Hf2TiC2 (space group C2/m) / r2SCAN / elongation of the equilibrium morphology 1.09 / Wulff shape flatness 1.02 / Wulff area fraction of the main facet family 35 % / ⟨γ⟩_Wulff 2.01 J m-2 / nanoparticle formation energy (size 5 nm) -0.620 eV atom⁻¹ / sphericity of the equilibrium crystal shape 0.84
K3Rh9In3Sn8 (space group R-3m) / r²SCAN+rVV10 / elongation of the equilibrium morphology 1 / Wulff area fraction of the main facet family 73 %
Zr2CN (space group P4/mmm) / r2SCAN / elongation of the equilibrium morphology 1.06 / Wulff shape flatness 1 / ⟨γ⟩_Wulff 1.59 J m-2 / nanoparticle formation energy (size 5 nm) -1.339 eV atom⁻¹ / sphericity of the equilibrium crystal shape 0.81
Ti5ON4 (space group Immm) / r2SCAN / elongation of the equilibrium morphology 1.02 / Wulff shape flatness 1.02 / ⟨γ⟩_Wulff 1.42 J m-2 / nanoparticle formation energy (size 5 nm) -1.958 eV atom⁻¹ / sphericity of the equilibrium crystal shape 0.83
CsK5Mg6F18 (space group P4/mmm) / r²SCAN+rVV10 / elongation of the equilibrium morphology 1 / Wulff shape flatness 1.46 / ⟨γ⟩_Wulff 0.57 J m-2 / nanoparticle formation energy (size 5 nm) -3.534 eV atom⁻¹
Ta3C2 (space group P-3m1) / r2SCAN / elongation of the equilibrium morphology 1 / Wulff shape flatness 1.05 / ⟨γ⟩_Wulff 2.36 J m-2 / nanoparticle formation energy (size 5 nm) -0.420 eV atom⁻¹ / sphericity of the equilibrium crystal shape 0.85
Co2Pt9 (space group I4/mmm) / r2SCAN / elongation of the equilibrium morphology 1 / Wulff shape flatness 1.18 / ⟨γ⟩_Wulff 1.77 J m-2 / nanoparticle formation energy (size 5 nm) 0.133 eV atom⁻¹ / sphericity of the equilibrium crystal shape 0.92
Hf2Zr7InC8Sb (space group R3m) / r2SCAN / elongation of the equilibrium morphology 1 / Wulff area fraction of the main facet family 93 % / ⟨γ⟩_Wulff 0.31 J m-2